Computed values

With PET-MAD-S 1.6 (machine-learned potential), we obtain for As substituting for S (AsS) (next to 1 Sn and 2 Ti) in a sheet of SnTi2Hf2S10 (sublattice concentration 1/30) a ΔE_sub of 2.4 eV.
With r2SCAN, we obtain for neutral antisite Cu on the Ir sublattice (CuIr) (site 1 of 2) in Al2CuIr2CrZr2 in P-4m2 (32-atom simulation cell) a DOS within ~0.4 eV of E_F of 0.297 states/eV per atom, a spin polarisation near the Fermi level of 52.11 %, a total magnetic moment per cell of 13.99 Bohr magnetons and a highest spin magnetic moment among all atomic sites of 3.473 Bohr magnetons.